Simulation summary

According to r2SCAN, an O atom (bonded to 3 Ga; 2.72 Å from the defect) at an O vacancy (charge 0; the missing O was bonded to 1 In, 1 Ga and 1 Zn; nearest metals Zn at 1.6 Å, Ga at 1.9 Å, In at 1.9 Å, Ga at 2.6 Å and Ga at 3.0 Å) in InGaZnO$_{4}$ in the amorphous state (remark: such values missed their lab check; a learned potential made the glass) has an electric quadrupole coupling constant C_Q of the O-17 nucleus of 6.19 MHz and an electric field gradient asymmetry parameter of 0.31.